Calculated properties

crystal	symmetry	case	functional	remark	result
bare monoclinic HfO2(-111)	-	C atom (bonded to H and 2 O, and to O of the surface) of intact adsorbed HCOOH, coverage 0.76 per nm²	PBEsol ΔSCF on r²SCAN+rVV10 geometries	its lab check passed, but had no case like this; at best metastable, as a reacted form is lower	BE(C 1s) relative to E_vac of the surface prior to adsorption (single-line experimental calibration) 294.22 eV
Nb3Al	Pm-3n	hop of a host Nb atom into an adjacent Nb vacancy, 3.18 Å jump with fractional vector -0.25, 0.5, -0.25	LAK + a wind-force scattering model	the same calculation in r2SCAN missed its lab check; the lattice has imaginary phonons in one or more functionals; its sign is often wrong in transition metals	K (= Z*w·ρ, j ∥ jump direction, negative along the electron flow) -42 uOhm cm
SnS-type monolayer SnS	-	at -2% strain along the armchair axis with the other axis held, uniform polarization reversal at fixed lattice	r²SCAN+rVV10	not checked against measurements	activation barrier for polarization switching 65.00 meV per 4-atom cell
silver-doped penta-PdSe2 monolayer, silver on the palladium site, free-standing	-	-	HSE	such values missed their lab check	(1+/0) donor level above the valence band 0.33 eV; (1+/0) donor level below the conduction band 1.88 eV; vacuum-referenced (+1/0) charge transition level -5.64 eV; (0/1−) acceptor level above the valence band 1.72 eV; (0/1−) acceptor level below the conduction band 0.50 eV; vacuum-referenced (0/-1) charge transition level -4.26 eV
MoOCl4 adsorbed on the Mo(110) surface precovered with 10.7 × 10^14 NH/cm²	-	1.12 nm² cell	rev-vdW-DF2	the layer rearranges into a higher form than its reference, and a lower one may exist	Bader net charge Q_ads -1.84 e; ΔΦ_ads 2.08 eV; ω_max of the adsorbate (harmonic) 528 1/cm
hydrogen–antimony neutral-atom pair in isolation	-	lowest electronic state found, relative to the separate atoms	scalar-relativistic r²SCAN	not checked against measurements	interaction potential at an internuclear distance of 0.25 Å 675.3 eV; interaction potential at an internuclear distance of 0.3 Å 456.5 eV; interaction potential at an internuclear distance of 0.35 Å 316.0 eV; interaction potential at an internuclear distance of 0.4 Å 223.8 eV; interaction potential at an internuclear distance of 0.45 Å 162.5 eV; interaction potential at an internuclear distance of 0.5 Å 120.8 eV
Al(CH3CH(CH2)CH3)2Cp adsorbed on Al-terminated θ-CuAl2(001)	-	-	detailed balance with unit sticking on rev-vdW-DF2	this method missed its lab check on binding energies	desorption rate constant at 200 °C, log10(k/s⁻¹) 6.0; desorption rate constant at 300 °C, log10(k/s⁻¹) 8.3; desorption rate constant at 400 °C, log10(k/s⁻¹) 10.0
Hf substituting for Al at the 180° domain wall on (21-30) in wurtzite AlN	-	an IDB* with a kink every 2½ cells, whose step moves those kinks, at +4% biaxial strain across the polar axis, charge +1, one defect per 83 Å² of wall	r²SCAN+rVV10	not checked against measurements; uncorrected for its images' field, which can attract the wall	defect–wall interaction energy, with attraction counted as positive 0.133 eV; magnitude of the defect energy difference between the two domains 0.000 eV
reaction 3 RhF6(g) + 17/2 SiH3N(CH3)2(g) → Rh3Si4(s) + 9/2 SiF4(g) + 17/2 HN(CH3)2(g) + 17/2 H2(g)	-	-	ωB97M-V with measured sublimation enthalpies and rev-vdW-DF2's formation energy of the solid	this method missed its lab check	enthalpy of reaction at 298 K -58.35 eV
free-standing (101) slab of polar orthorhombic (Pca21) ZrO2 with 12 cation layers	-	polar axis c, with 3 H2O taken up on each face and 1 × (H⁺ taken off on the positive face and H⁺ added on the negative face) per 37 Å² cell	r²SCAN+rVV10	not checked against measurements	interlayer separation Δz between cation planes 7 and 8 (plane 1 at the positive polar surface) 1.829 Å; interlayer separation Δz between cation planes 8 and 9 (plane 1 at the positive polar surface) 1.829 Å; interlayer separation Δz between cation planes 9 and 10 (plane 1 at the positive polar surface) 1.836 Å; interlayer separation Δz between cation planes 10 and 11 (plane 1 at the positive polar surface) 1.825 Å; interlayer separation Δz between cation planes 11 and 12 (plane 1 at the positive polar surface) 1.817 Å
bare InP (110) substrate	-	surface In atom (bonded to 3 P; 0.7 Å below the surface's top heavy atom; one of 6 alike)	r²SCAN ΔSCF on r²SCAN+rVV10 geometries	its calibration, in a metal, may not carry over	indium 3d5/2 ionisation energy referred to the vacuum level and calibrated against one measured line 449.51 eV
tetragonal rutile SnO2	-	H_i-Va_O pair, charge +1, atom: O with 3 Sn at 2.05 to 2.10 Å, 2.6 Å from the defect	PBEsol ΔSCF on r²SCAN geometries	such values missed their lab check; the H fills the vacancy	O 1s core-level shift (CLS) referenced to the ideal bulk crystal 0.53 eV
hydrogenated amorphous silicon carbonitride (SiCN:H) with 39% H (modelled as Si36N22C28H54)	-	one H2 molecule, at one cell's lowest site, centred 2.4 Å from the nearest atom of the undisturbed glass, closest contact H to H 2.39 Å	r²SCAN+rVV10	not checked against measurements; the glass is a bond-switching model	insertion energy (from the gas phase, negative when bound) -0.12 eV; ZPE term in the dissolution energy 0.07 eV
oxidation of the Ge–Te bond in the GeTe cluster model GeH2(OH)-TeGeH3 by H2O2 in aqueous solution	-	3 further explicit waters, etchant at 1 mol/L, multistep oxidation	ωB97M-V/SMD//B3LYP-D4	this method missed its lab check; probably too high, as this functional overestimates saddles with a long O-O bond	electronic energy of the first transition state relative to the separated reactants (Te-O forms, O-O breaks and H transfer) 70.0 kJ/mol
amorphous Ga2O3	-	O atom (neighbours Ga at 1.87 Å (which has 4 O), Ga at 1.89 Å (5 O), Ga at 2.07 Å (6 O), Ga at 2.32 Å (5 O)), defect-free, quenched sample 4, 1 eV broadening, energy scale calibrated to ZnO's measured peak	LAK with a full core hole on r²SCAN geometries	such values missed their lab check; a learned potential made the glass	O K-edge XANES onset energy at σ = 0.25 Mb 532.72 eV; intensity-weighted mean energy of the O K-edge absorption (528–548 eV) 538.89 eV; energy position of peak 1 of 3 in the O K-edge X-ray absorption near-edge structure 534.4 eV; energy of the 2nd of 3 peaks in the O K-edge XANES 537.6 eV; oxygen K-edge NEXAFS peak position (3rd peak out of 3) 540.6 eV
atomic Cl adsorbate/Rh(211) system	-	-	r²SCAN+rVV10//rev-vdW-DF2	the same calculation in rev-vdW-DF2 missed its lab check on binding energies; the slab's lower magnetic state isn't used	harmonic free energy of adsorption at 10 Pa and 200 °C -3.06 eV; harmonic free energy of adsorption at 10 Pa and 300 °C -2.85 eV; harmonic free energy of adsorption at 10 Pa and 400 °C -2.65 eV
aqueous cleavage of the Si-Si bond of SiH2(OH)-SiH2PH2 (a cluster model of phosphorus-doped silicon) by HF2⁻	-	3 further explicit waters, etchant at 1 mol/L, associative path	PBE0-D3(BJ)/SMD//B3LYP-D4	this method missed its lab check; in ωB97M-V/SMD it lies below a neighboring minimum, so is no barrier from that side	Gibbs free energy change at 25 °C from the separated reactants to the third transition state (3 H transfers) 47.7 kJ mol⁻¹
4H-SiC	P63mc	F on C's site, 4H polytype, hexagonal (h) C site, neutral, 1 unpaired electron, F relaxed off the site, averaged over directions	PBEsol (partly with r²SCAN force constants) + T-matrix and Boltzmann transport	the same calculation in r2SCAN missed its lab check; leaves out scattering by the defect's spin or reorientation; may not be converged in the phonon mesh; from a small supercell, whose images affect the defect strongly; rough, as an atom is too loosely held to be harmonic	critical defect density nc for a 10% loss of lattice thermal conductivity (LTC) at 300 K 1.2e+18 cm⁻³; critical defect density nc for a 50% loss of lattice thermal conductivity (LTC) at 300 K 2.7e+19 cm⁻³
HfSiO4	I41/amd	Mg_Hf	r²SCAN with HSE06 band edges + a polaron self-interaction correction	a charge may not be stable; the host's gap may be too narrow; the carriers probably lie mostly on the host's atoms	(1−/2−) double acceptor level above the valence band 1.56 eV; (1−/2−) double acceptor level below the conduction band 5.69 eV
Ge(OSiH3)(SiH3)2-SiH3 + H2O2 reaction in water (Ge–Si bond oxidation, cluster model of SiGe under native oxide)	-	3 further explicit waters, etchant at 1 mol/L, multistep oxidation	r²SCAN-D4/SMD//B3LYP-D4	this method missed its lab check; the change with temperature is unreliable; ωB97M-V's barriers for Ge and SiGe are far above those from measured etch rates	log10 of the reaction rate per bond in 1/s from the Eyring equation at 80 °C with 1 M etchant -0.9
the aqueous cleavage of the Si-O bond of Si(OH)F2-OH by HF2⁻	-	3 further explicit waters, etchant at 1 mol/L, associative path	ωB97M-V/C-PCM//B3LYP-D4	this method missed its lab check	ΔGRC relative to isolated reactants (T = 25 °C) 0.1 kJ mol⁻¹; ΔG of TS1 for Si-F bond formation at 25 °C with respect to the separate reactants 16.0 kJ mol⁻¹; relative Gibbs energy of intermediate 1 (adduct, 25 °C, separated reactants = 0) -8.7 kJ mol⁻¹; ΔG_TS2 (Si-O bond forming + H transfer, T = 25 °C, relative to the free reactants) 23.2 kJ mol⁻¹; Gibbs free energy change from the separated reactants to the second intermediate, an adduct, at 25 °C 12.0 kJ mol⁻¹; ΔG‡ for Si-O cleavage with H transfer via TS3 measured from the separated reactants at 25 °C 25.0 kJ mol⁻¹
polar orthorhombic (Pca21) Hf0.5Zr0.5O2 with Y on 6.25% of the cation sites and compensating vacancies on 1.56% of the O sites	-	(001) film at +1% biaxial strain, one quasi-random Hf15Zr15Y2O63 cell, uniform polarization reversal with the polar and spacer layers swapping roles	r²SCAN+rVV10	-	V‡ per cation site 34.60 Å3; calculated band-gap energy (at the transition state) 3.82 eV
gaseous CrOBr2⁺	-	doublet, cation of: dibromooxochromium	ωB97M-V//ωB97X-D3(BJ)	spin-contaminated	Eel(quartet) − Eel(doublet) 0.17 eV
clean Cu(111)	-	reaction HfCl4 → HfCl3* + Cl* at a full inhibitor layer of ethanol (bound by EtOH → C2H5O* + ½ H2; 4.7 per nm²), 1.48 nm² cell	r²SCAN+rVV10	includes a rearrangement of the surface; the inhibitors move aside, over an unknown barrier	interatomic distance between the reacting hafnium and chlorine atoms at the transition state 3.36 Å; interatomic distance between the reacting chlorine and copper atoms at the transition state 2.35 Å
the (101)[010] symmetric tilt grain boundary in C11b WSi2	-	pulled along its normal at 0 K with the lateral lattice held, 24-site bicrystal 3.2 Å across at its narrowest with boundaries 12 Å apart, 450 eV cutoff, strain counted from the clean bicrystal's length, tension positive	GGA-PBEsol	-	normal stress σn (ε = 0%) 0.5 GPa; normal stress σn (ε = 3%) 13.0 GPa; normal stress σn (ε = 6%) 23.0 GPa; normal stress σn (ε = 9%) 30.5 GPa; normal stress σn (ε = 12%) 35.6 GPa; normal stress σn (ε = 15%) 38.4 GPa
ordered Hf0.5Zr0.5O2	Pc	Si_Hf-F_O pair, an ordered alloy, in its lowest form at each charge	r²SCAN	its two charges lie on unlike sites or axes; not checked against measurements	(1+/1−) transition level above the valence band 4.21 eV; rate of change with pressure of ET − EV for the (+1/-1) level 7 meV/GPa; pressure coefficient of EC − ε(+1/-1) 6 meV/GPa
amorphous Ga-Zn-O with Ga:Zn = 1:1	-	O atom (bonded to 1 Ga and 2 Zn; 2.91 Å from the defect) at an O vacancy (charge 0; the missing O was bonded to 1 Ga and 3 Zn; nearest metals Ga at 1.6 Å, Zn at 1.8 Å, Zn at 2.5 Å, Zn at 2.7 Å and Ga at 3.6 Å)	LAK on r²SCAN geometries	such values missed their lab check; a learned potential made the glass	¹⁷O quadrupolar coupling constant C_Q 5.09 MHz
NiSi (MnP-type), (101) twin boundary, Sb on Si site	-	one solute atom per 1.01 nm²	r²SCAN	not checked against measurements	ΔE_seg for the lowest-energy segregation site, bulk NiSi substitutional reference (negative = attractive) -0.77 eV
ZrCl(NH2)2 + Cl⁻ channel of DEA to gaseous ZrCl2(NH2)2	-	-	B2GP-PLYP-D3(BJ)//ωB97X-D3(BJ)	not checked against measurements	reaction threshold energy from thermochemistry at 0 K 1.62 eV
the reaction Ru(CH3)Cp(CO)2(g) + 7 O2(g) → Ru(s) + 8 CO2(g) + 4 H2(g)	-	-	CCSD(T) with measured sublimation enthalpies	-	enthalpy of reaction at 298 K -30.59 eV
amorphous InGaZnO4	-	Zn atom (neighbours O at 1.94, 1.95 and 2.02 Å; H at 1.66 Å; nearest metal Zn at 2.93 Å; 1.66 Å from the defect) at an O vacancy holding two H (charge 0; as two H on metals; the missing O was bonded to 3 In and 1 Zn; nearest metals In at 2.1 Å, In at 2.3 Å, Zn at 2.3 Å, In at 2.4 Å and Zn at 2.9 Å)	HSE06 on r²SCAN geometries	such values missed their lab check; a learned potential made the glass; includes a lasting rearrangement of the glass	⁶⁷Zn quadrupole coupling constant (C_Q) -16.3 MHz; EFG asymmetry parameter η 0.82
an antiparallel bilayer of SnS2 midway between AbC AcB and AbC BaC stacking	-	at +4% biaxial strain, sites lettered from the bottom, anions in capitals	DFT-LDA	not checked against measurements	relative stacking energy (AbC AcB set to zero) 31.50 meV per unit cell; spacing of the atomic planes bounding the van der Waals gap 2.831 Å